Simulation summary

* W(110) at a terrace loading of 3.5 Br/nm², etch step *WBr2 + *Br → WBr3(g) (the W is an adatom, and takes Br from the terrace), 1.13 nm² surface cell: r2SCAN+rVV10 (remark: not checked against measurements; the open-shell product is less sure) overall activation barrier including product desorption (maximum energy increase from any state to a subsequent one) 6.93 eV
* complex formed between HfF4 and SiH3 prior to the gas-phase abstraction yielding HfF3 and SiH3F, spin doublet: PW6B95-D3(BJ)//ωB97X-D3(BJ) (remark: not checked against measurements; strong spin-orbit coupling is left out) ΔH(298 K) relative to separated reactants -18.6 kJ mol⁻¹
* non-crystalline SiO2 with free OH at an areal density of 1.4 nm⁻², etch step (*O)3Si(OH) + HF(g) → (*O)2SiF(OH) + *OH (HF breaking the Si-O back bond), initial coordination shell of the reacting Si: 4 O at 1.62, 1.64, 1.64 and 1.66 Å, scissile bond 1.64 Å, supercell area 1.45 nm²: HSE06-D3(BJ)//r2SCAN+rVV10 (remark: r2SCAN+rVV10 missed its lab check on barriers; one patch of a glass that a learned potential made; one site of one small amorphous model; the surface is metastable, as it has a lower form) energy of the transition state with respect to the infinitely separated reactants 0.65 eV, reverse barrier height 0.61 eV
* ZnInGaO4 (IGZO) (R3m), oxygen monovacancy (V_O), ordered configuration, O site (1 Ga, 3 In neighbors), charge state q = 0, n_def = 1 × 10²⁰ cm⁻³, direction-averaged: PBEsol (partly with r2SCAN force constants) + T-matrix and Boltzmann transport (remark: the same calculation in r2SCAN missed its lab check; the real, disordered material conducts heat much less well; probably a little high, from the phonon mesh; a lower structure may have been missed; this charge state may not be the stable one) lattice thermal conductivity suppression (1 − κL/κL,0) at 300 K 31 %, excess thermal resistivity at 300 K 19 m K/kW
* 4H-carborundum (P6_3mc), C-site Fe (Fe_C), substitutional site 2a, coordination number 4 with Si ligands, mean bond length at the site 1.89 Å: DD-RSH-CAM shortest Fe–Si separation, defect charge 0 2.08 angstrom, displacement of Fe from the lattice site in charge state 0 1.03 angstrom, shortest Fe–C separation, defect charge -1 2.01 angstrom, displacement of Fe from the lattice site in charge state -1 1.60 angstrom
* non-crystalline HfO2 with 6.7 surface OH per nm², reaction O-H* + MoO2Cl2 → O-MoO2Cl* + HCl (first ligand exchange), 1.19 nm² surface cell: ωB97M-V//r2SCAN+rVV10 (remark: r2SCAN+rVV10 missed its lab check on barriers; one patch of a glass that a learned potential made; the saddle may be that of another motion) activation energy from the adsorbed state 1.03 eV, ETS − E(separated reactants) -0.83 eV
* CH2F2 adsorbed on bare Si(100), with buckled dimers (p(2×2)), coverage 0.85 per nm², intact: r2SCAN+rVV10 shortest nonbonded F···Si distance between adsorbate F and surface Si 2.48 angstrom, maximum change in C–F bond length upon adsorption 0.029 angstrom, maximum change in C–H bond length upon adsorption -0.003 angstrom
* a-In-Ga-O (cation ratio In:Ga = 3:1), O atom (of a hydroxyl; neighbours Ga at 2.03 Å (which has 6 O), In at 2.29 Å (6 O), In at 2.32 Å (4 O); H at 0.966 Å; 0.97 Å from the defect) at interstitial H (charge -1; as a hydroxyl; nearest metals In at 2.6 Å, Ga at 2.6 Å, In at 2.8 Å, In at 2.8 Å and In at 3.1 Å): LAK on r2SCAN geometries (remark: such values missed their lab check; a learned potential made the glass; it may ionize in a larger cell; metals trap two of the electrons, and in HSE06 such forms are almost never as stable as charge +1; includes a lasting rearrangement of the glass) nuclear quadrupole coupling constant C_Q of ¹⁷O -7.15 MHz, EFG asymmetry parameter η 0.21
* Ti-site-substituted CaTiO3 in the perovskite structure (1 Si per 8 f.u.), unstressed P-1 structure, pseudo-cubic axes ordered a ≤ b ≤ c: PBEsol (remark: the same calculation in PBEsol on the r2SCAN+rVV10 structure missed its lab check) a-axis high-frequency permittivity ε∞ 6.00, ε∞ along b 5.99, high-frequency dielectric constant along c 6.00
* one In atom on unsupported monolayer 1H-MoS2 with a 21.8° tilt boundary of pentagon-heptagon pairs, S-S bonded: rev-vdW-DF2 on r2SCAN+rVV10 geometries (remark: not checked against measurements) permeation barrier across the sheet, referenced to the landing site 2.23 eV
* the reaction AlH* → Al* + H* on Al/Sc-terminated Al3Sc(111): rev-vdW-DF2 (remark: this method missed its lab check) ETS − EIS, with the adsorbed reactant as initial state 0.33 eV
* Mo2C (molybdenum hemicarbide) (Pbcn), neutral Mo vacancy (V_Mo): RPBE on r2SCAN geometries (remark: not checked against measurements) defect formation energy with the Mo chemical potential set to bulk Mo 2.46 eV
* amorphous Ga-Zn oxide (Ga:Zn = 1:5), Zn atom (bonded to 3 O; 3.89 Å from the defect) at an O vacancy holding one H (charge +1; as H on metal; the missing O was bonded to 4 Zn; nearest metals Zn at 1.7 Å, Zn at 2.1 Å, Zn at 2.7 Å, Zn at 2.7 Å and Ga at 3.2 Å): r2SCAN (remark: not checked against measurements; a learned potential made the glass; without the cell's charged background, about 0.2 eV higher per unit of positive charge; with the core hole its sign may differ) initial-state Zn 1s binding energy relative to the average for zinc in the defect-free film 0.46 eV, defect-induced initial-state shift in the Zn 1s binding energy of the same atom 0.06 eV
* Mo(110)-(2×1) with 0.5 ML of O in threefold hollow sites, surface Mo atom (bonded to 2 O and 10 Mo, and to Ru of the adsorbate; 1.2 Å below the adsorbate-free surface's top heavy atom) beside reacted (benzene)(1,3-cyclohexadiene)ruthenium (split into C6H8Ru (on Mo and O) and C6H6 (with no bond to the surface)), coverage 0.89 × 10¹⁴ cm⁻²: r2SCAN on r2SCAN+rVV10 geometries (remark: other products may be lower) Q_Bader of Mo (ground state) 0.58 e, q_Bader(Mo) with the core hole (hole charge included) 0.11 e
* the gas-phase protolysis MoO2F2 + N2H4 → MoO2(NH2NH)F + HF: PBE0-D3(BJ)//ωB97X-D3(BJ) (remark: the same calculation in ωB97M-V missed its lab check on transition metals' reaction enthalpies) ΔrH(298 K) 11.7 kJ mol⁻¹
* the reaction Ru(tmm)(CO)3* → Ru(CH2C(CH)CH2)(CO)3* + H* on Ru(0001) precovered with 7.5 H per nm², 1.59 nm² cell, tmm: trimethylenemethane: rev-vdW-DF2 (remark: this method missed its lab check on clean surfaces' barriers; an adsorbed state may be short-lived) ETS − EIS, with the adsorbed reactant as initial state 0.29 eV
* gaseous Hf(NH2)2(NMe2)2, name: diamidobis(dimethylamido)hafnium: r2SCAN-D4//ωB97X-D3(BJ) (remark: not checked against measurements) IP_vert 7.19 eV, adiabatic ionization energy 6.72 eV
* GaF3 adsorbed on the hydroxylated α-Al2O3 (0001) surface (15.3 bridging OH nm⁻²), undissociated, 0.73 molecules/nm²: r2SCAN+rVV10 (remark: not checked against measurements) adsorption energy (negative if bound) -2.69 eV
* free pair of neutral krypton and tungsten atoms, lowest state found, E(AB) − E(A) − E(B): scalar-relativistic CCSD(T) (remark: not checked against measurements) interaction energy at a separation of 0.6 Å 1645.1 eV, interaction energy at a separation of 0.7 Å 926.4 eV, interaction energy at a separation of 0.8 Å 557.1 eV, interaction energy at a separation of 0.9 Å 348.1 eV, interaction energy at a separation of 1 Å 222.8 eV
* cyclo-CCHCHCHCH adsorption structure on Rh(111): rev-vdW-DF2 net Bader charge of the adsorbate -0.29 e, change in work function due to adsorption of one adsorbate per 1.01 nm² -0.71 eV, highest-frequency harmonic mode of the adsorbate 3109 1/cm
* intermetallic Pd3In (Pm-3m), (111) surface orientation, in-plane transport direction orthogonal to [10-1], no grain boundaries, purely diffuse surface scattering: r2SCAN + a Boltzmann size-effect model (remark: not checked against measurements; its bulk resistivity comes from a calculation that missed its lab check) thin-film resistivity at 295 K and 5 nm thickness 20.1 uOhm cm, thin-film resistivity at 295 K and 10 nm thickness 15.3 uOhm cm, thin-film resistivity at 295 K and 20 nm thickness 12.7 uOhm cm
* rhombohedral aluminium trifluoride, interstitial W atom (W_i): DD-RSH-CAM (remark: a lower state may be missing; spin-orbit coupling matters here, and is left out; less sure for a partly filled d or f shell; the host's gap may be too wide; this method missed its lab check) (+3/+4) defect level above the top of the valence band 4.85 eV, (+3/+4) defect level below the bottom of the conduction band 10.66 eV, (+2/+3) defect level above the top of the valence band 7.61 eV, (+2/+3) defect level below the bottom of the conduction band 7.90 eV
* an isolated pair of neutral Ar atoms, lowest electronic state found, head-on collision, by centre-of-mass energy: scalar-relativistic Hartree-Fock (remark: the same calculation in r2SCAN missed its lab check on noble gases' repulsion below 80 eV) distance of closest approach at 1 eV 2.496 angstrom, distance of closest approach at 3 eV 2.167 angstrom, distance of closest approach at 10 eV 1.788 angstrom, distance of closest approach at 30 eV 1.391 angstrom, distance of closest approach at 100 eV 0.997 angstrom, distance of closest approach at 300 eV 0.721 angstrom
* amorphous In-Ga-Zn-O (In:Ga:Zn = 4:1:1), O atom (bonded to 2 In, 1 Ga and 1 Zn at 1.87 to 2.25 Å), pristine structure from quench run 1: HSE06 on r2SCAN geometries (remark: such values missed their lab check; a learned potential made the glass) nuclear quadrupole coupling constant C_Q of ¹⁷O -1.60 MHz